Calculated properties

crystal & symmetry & system & functional & result \\
\hline
Ca2RhIn3 & R-3m & neutral In-on-Rh antisite, 24-atom cell & HSE06 & density of states within about 0.4 eV of the Fermi energy 0.374 states/eV per atom \\
Sb$_{5}$Se$_{5}$S$_{2}$ (100) surface & C2/m, No. 12 & 19.7 Å thick film & HSEsol & WF 4.46 eV \\
La$_{6}$GeTe$_{3}$S$_{2}$ & C2/m, No. 12 & Se-on-Te substitution (Se$_\text{Te}$) (site 2 of 2), site fraction 1/9 & LDA & density of states within about 0.4 eV of the Fermi energy 0.428 states/eV per atom \\
AlAgZr & Cmcm, No. 63 & - & PET-OMAD-S (machine-learned potential) & bulk elastic modulus 108 GPa \\